monoclinic LaScTaNbO$_8$ (C2)
functional: PBE+rVV10L
remark: doubtful: it includes the strain energy of another functional's geometry
enthalpy of mixing ΔH$_{mix}$ from the C2 end members LaScNb$_2$O$_8$ and LaScTa$_2$O$_8$: -0.132 meV/atom

rhombohedral TiTaCN (R3m), vanadium substituting for Ti, substitution level 1/13
functional: r2SCAN+D3(BJ)
substitutional energy: 1.48 eV